Simulation summary

Task: estimate the DFT-HSE06 result for a complex of an aluminum monovacancy and hafnium on the aluminum site in theta-aluminium oxide (charge 0, spin 1, on the Al site with 4 O at a mean 1.77 Å and the Al site with 4 O at a mean 1.77 Å, about Cs symmetry, nucleus: O with 3 Al at 1.77 to 1.89 Å, 2.49 Å from the atom with the most spin, mean of 2 alike) (remark: the ground state is unsure).
Answer: p-orbital spin population in the atom's PAW sphere 0.085 electrons

Task: estimate the DFT-HSE06 result for a complex of the oxygen self-interstitial and zirconium on the gallium site in beta-gallia (charge 0, spin 1/2, on the Ga site with 6 O at a mean 2.00 Å, about C1 symmetry, nucleus: O with 3 Ga at 1.81 to 1.97 Å, 4.41 Å from the atom with the most spin) (remark: this charge is never the stable one).
Answer: p-orbital spin population in the atom's PAW sphere 0.020 electrons

Task: estimate the DFT-HSE06 result for a complex of hafnium on the zirconium site and aluminum on the zirconium site in monoclinic zirconium oxide in P21/c (charge 0, spin 1/2, about C1 symmetry, nucleus: O with 1 Al at 2.11 Å and 2 Zr at 2.32 to 2.33 Å, with the most spin) (remark: a lower, rearranged state exists).
Answer: p-orbital spin population in the atom's PAW sphere 0.703 electrons

Q: What does DFT-HSE06 give for Ge on Y's site next to a vacancy of Y in cubic Y2O3 in Ia-3 (charge -1, spin 1/2, on the Y site with 6 O at a mean 2.28 Å and the Y site with 6 O at a mean 2.28 Å, about C1 symmetry, nucleus: O with 2 Y at 2.21 to 2.22 Å, with the most spin) (remark: this charge is never the stable one)?
A: The p-orbital spin population in the atom's PAW sphere is 0.702 electrons.

Q: What does DFT-HSE06 give for aluminum on the germanium site in α-quartz germanium oxide (charge +1, spin 1, about C2 symmetry, nucleus: O with 1 Al at 1.68 Å and 1 Ge at 1.72 Å, 2.72 Å from the atom with the most spin, mean of 2 alike)?
A: The p-orbital spin population in the atom's PAW sphere is 0.066 electrons.

Q: What does DFT-HSE06 give for a complex of an aluminum monovacancy and zinc on the aluminum site in wurtzite aluminium nitride (charge -1, spin 3/2, about Cs symmetry, nucleus: N with 2 Al at 1.83 to 1.84 Å and 1 Zn at 1.97 Å, with the most spin)?
A: The p-orbital spin population in the atom's PAW sphere is 0.505 electrons.

Task: estimate the DFT-HSE06 result for a complex of a magnesium monovacancy and aluminum on the magnesium site in rock-salt magnesium monoxide (charge +1, spin 1, about C2v symmetry, nucleus: O with 6 Mg at 2.08 to 2.16 Å, 2.93 Å from the atom with the most spin, mean of 4 alike).
Answer: p-orbital spin population in the atom's PAW sphere 0.026 electrons

Q: What does DFT-HSE06 give for a complex of an oxygen monovacancy and calcium on the hafnium site in monoclinic hafnium dioxide (charge +1, spin 1/2, on the O site with 3 Hf at a mean 2.08 Å, about C1 symmetry, nucleus: O with 2 Hf at 1.98 to 2.06 Å and 1 Ca at 2.25 Å, 2.81 Å from the atom with the most spin) (remark: this charge is never the stable one)?
A: The p-orbital spin population in the atom's PAW sphere is 0.030 electrons.

Task: estimate the DFT-HSE06 result for a complex of lithium on the gallium site and fluorine on the nitrogen site in alpha-gallium mononitride (charge +1, spin 1/2, about Cs symmetry, nucleus: N with 4 Ga at 1.94 to 1.95 Å, 3.0 Å from the atom with the most spin).
Answer: p-orbital spin population in the atom's PAW sphere 0.037 electrons

Task: estimate the DFT-HSE06 result for a complex of beryllium on the boron site and beryllium on the boron site in h-boron nitride (at the measured lattice, charge +1, spin 3/2, about C1 symmetry, nucleus: N with 1 B at 1.43 Å and 2 Be at 1.58 to 1.62 Å, with the most spin).
Answer: p-orbital spin population in the atom's PAW sphere 0.509 electrons

Q: What does DFT-HSE06 give for nickel on the titanium site in rutile titanium(IV) oxide in P42/mnm (charge +1, spin 1/2, about C1 symmetry, nucleus: O with 1 Ni at 1.85 Å and 2 Ti at 2.19 to 2.24 Å, with the most spin) (remark: this charge is never the stable one; the ground state is unsure)?
A: The p-orbital spin population in the atom's PAW sphere is 0.740 electrons.

Q: What does DFT-HSE06 give for a complex of a hydrogen interstitial and aluminum on the silicon site in zircon-type ZrSiO4 (charge +1, spin 1/2, about C1 symmetry, nucleus: O with 1 Al at 1.81 Å and 2 Zr at 2.23 to 2.34 Å, with the most spin)?
A: The p-orbital spin population in the atom's PAW sphere is 0.671 electrons.

Q: What does DFT-HSE06 give for Al on La's site next to Ge on La's site in hexagonal La2O3 in P-3m1 (charge 0, spin 1/2, about C1 symmetry, nucleus: O with 5 La at 2.43 to 2.80 Å, 3.11 Å from the atom with the most spin, mean of 2 alike) (remark: this charge is never the stable one)?
A: The p-orbital spin population in the atom's PAW sphere is 0.025 electrons.

Task: estimate the DFT-HSE06 result for a complex of titanium on the silicon site and phosphorus on the silicon site in beta-trisilicon tetranitride (charge -2, spin 1/2, about C1 symmetry, nucleus: N with 1 P at 1.66 Å, 1 Si at 1.69 Å and 1 Ti at 1.94 Å, 1.94 Å from the atom with the most spin).
Answer: p-orbital spin population in the atom's PAW sphere -0.009 electrons

Q: What does DFT-HSE06 give for Li on Zn's site next to Na on Zn's site in wurtzite ZnO in P63mc (charge -1, spin 1/2, about C1 symmetry, nucleus: O with 2 Zn at 1.99 to 2.01 Å, 1 Li at 2.04 Å and 1 Na at 2.28 Å, with the most spin)?
A: The p-orbital spin population in the atom's PAW sphere is 0.673 electrons.

Task: estimate the DFT-HSE06 result for a complex of niobium on the tin site and gallium on the tin site in rutile tin(IV) oxide in P42/mnm (charge +1, spin 1/2, about Cs symmetry, nucleus: O with 1 Ga at 1.96 Å and 2 Sn at 2.09 to 2.10 Å, 2.78 Å from the atom with the most spin, mean of 2 alike).
Answer: p-orbital spin population in the atom's PAW sphere 0.023 electrons

Task: estimate the DFT-HSE06 result for a complex of germanium on the silicon site and gallium on the silicon site in quartz (silicon(IV) oxide) in P3221 (charge +1, spin 1, about C1 symmetry, nucleus: O with 2 Si at 1.59 to 1.64 Å, 4.09 Å from the atom with the most spin).
Answer: p-orbital spin population in the atom's PAW sphere 0.084 electrons